DFT results

Within r2SCAN, a Σ5(310) GB in Mo with S substituted at the compressed site is found to have a grain boundary expansion of 0.800 Å and a specific resistance AR of 1.336 fΩ m². Within r2SCAN, a Σ11(332) grain boundary in W with P at interstitial site 2 and F at interstitial site 3 is found to have a grain boundary expansion of 1.09 Å and a specific resistance AR of 2.016 fΩ m². Within r2SCAN (our DFT code, unrelaxed), the Si/amorphous Ti$_{0.33}$Si$_{0.67}$ interface (sample 1) with B in place of Si at site 4 of layer 2 (neighboring atoms: 1 Ti and 4 Si) is found to have an E$_{seg}$ (bulk → site) of -0.53 eV and an n-SBH change of 0.240 eV. Within r2SCAN (VASP, relaxed, arrangements: 3, force limit: 0.035, mesh: 3, spin orbit: False), As hopping along Si²⁺-O-Si⁴⁺ at a Si(001)/SiO2 interface, model B (across 21: Si-O-Si 150°) at -1.2% strain is found to have an energy change ΔE of the diffusion jump of 0.380 eV. Within r2SCAN (our DFT code, four layers), oxygen on a monolayer of Zr on Hf on Zr(0001) at -1.3% strain is found to have an oxygen adsorption energy (θ = 1/4 ML) of -6.18 eV. Within RPA (GPAW, free layers: 2, k points: 12, layers: 4, spin orbit: False), chemisorbed oxygen on Os/Ru(0001) capped with one monolayer of Ru (-2.5% strain) is found to have an adsorption energy of oxygen on increasing the coverage from 1/2 to 1 ML of -1.30 eV. Within HSE06, boron migrating across linkage 22 (Si²⁺-O-Si⁴⁺, bond angle of 151 degrees) at the interface between Si(001) and SiO$_{2}$ (model B, system charge +1) is found to have a migration barrier height ΔE$_{m}$ of 2.04 eV. the second variant of the (10-14) grain boundary in ruthenium with oxygen occupying interstice 2 was studied in PET-MAD (a learned potential), where its average segregation energy per defect equals -1.89 eV and its grain boundary expansion equals 0.378 Å. the P-for-Ge substitution at plane 3, site 1 (4-fold coordinated by Ge) in a-Ti$_{0.50}$Ge$_{0.50}$-on-Ge contact sample 2 was studied in HSE06 + spin-orbit coupling, where its E$_{seg}$ (bulk → site) equals -0.74 eV and its n-SBH change equals -0.381 eV. phosphorus incorporated in the film on the silicon site surrounded by 1 titanium and 3 silicon atoms (site 1) in sample 4 of silicon contacted with amorphous Ti$_{0.50}$Si$_{0.50}$ was studied in HSE06 (VASP, unrelaxed, k points: 2), where its E$_{seg}$ (bulk → site) equals -0.81 eV and its n-SBH change equals -0.151 eV. Within kinetic Monte Carlo on r2SCAN (VASP), the oxygen adlayer formed by exposing Ta(110) to 13.7 langmuirs of O$_{2}$ at 350 K is found to have an oxygen coverage of 0.31 ML. Within r2SCAN (VASP), oxygen on Ru(0001) at +2% strain, after 1000 L of O2 at 600 K is found to have a differential O adsorption energy at the final coverage of -1.77 eV and an average E$_{ads}$ of O of -2.52 eV. HF2Si-OSiF3 was studied in MP2 (Psi4, basis: cc-pwCVTZ), where its energy of reaction with the CF radical equals -1.224 eV. Within r2SCAN (our DFT code, free layers: 2, k points: 12, layers: 4), oxygen on a monolayer of Pd on Ir(111) is found to have an oxygen adsorption energy (θ = 1/4 ML) of -1.18 eV. Within CCSD(T) (PySCF, basis: cc-pV(T+d)Z), the insertion of B(OCH3) into H3C-SiH3 is found to have a singlet-triplet energy difference of the attacking reactant of 288.50 kJ mol⁻¹. Within r2SCAN (VASP, relaxed, arrangements: 3, force limit: 0.02), Si hopping along O-Si⁴⁺-O in amorphous SiO2 with an oxygen vacancy (around 13: Si-O-Si 120° and 151°) is found to have an energy change ΔE of the diffusion jump of -0.08 eV.